Within DFT-r2SCAN, GaMo3N5 in Cm is found to have an average volume per atom of 10 A^3/atom.
Within r2SCAN+rVV10, CrBi3As in Cc is found to have an average volume per atom of 29 A^3/atom.
Within DFT-HSE06, Ba2PaVO6 in Fm-3m is found to have an average volume per atom of 15 A^3/atom.
Within DFT-r2SCAN, La6NbNi in P21/m is found to have an average volume per atom of 32 A^3/atom.
Cu3InO6 in Ia-3 was studied in DFT-r2SCAN, where its average volume per atom equals 11 A^3/atom.
Ba3PbSe4 in Pm-3m was studied in r2SCAN+rVV10, where its average volume per atom equals 34 A^3/atom.
Within DFT-r2SCAN, AlSnF7 in Imma is found to have an average volume per atom of 14 A^3/atom.
SrAg2As2O7 in C2 was studied in DFT-r2SCAN, where its average volume per atom equals 15 A^3/atom.
Within DFT-r2SCAN, Sr3O2 in P4/nmm is found to have an average volume per atom of 23 A^3/atom.
Within DFT-r2SCAN, V2Mn3Al in P-3m1 (spin-unpolarized) is found to have an average volume per atom of 12 A^3/atom.
AgZrO3 in P21 was studied in DFT-r2SCAN, where its average volume per atom equals 13 A^3/atom.
Within r2SCAN+U, NaFe4In5Mo6O32 in P1 is found to have an average volume per atom of 12 A^3/atom.